Calculated properties

1. Sr2AsI (space group R-3m), (11-20) surface, film thickness 13.7 Å: hybrid DFT (HSE06) electron affinity 2.15 eV
2. YTaN2O (space group Pmc21), (110) surface, film thickness 9.4 Å: DFT (PBEsol) electron affinity 3.48 eV
3. YHBrI (space group R3m), nanosheet, 1-layer: HSE06+D3 (remark: doubtful) electron affinity 2.49 eV
4. tetragonal scheelite BiVO4 (space group I41/a), (101) surface, 4.7 Å film: r²SCAN+D3(BJ)-ATM electron affinity 3.40 eV
5. RbZnInAs2 (space group C2/m), (100) surface, 6.7 Å film: HISS electron affinity 2.89 eV
6. molybdenum nitride (Mo2N3) (space group Cm), (010) surface, film thickness 17.1 Å: HISS electron affinity 4.14 eV
7. CaZnP (space group C2/m), (001) surface, 12.5 Å film: hybrid DFT (HSE06) electron affinity 1.77 eV
8. corundum-type In2S3, (10-10) surface, film thickness 5.7 Å: DFT (PBEsol) electron affinity 4.57 eV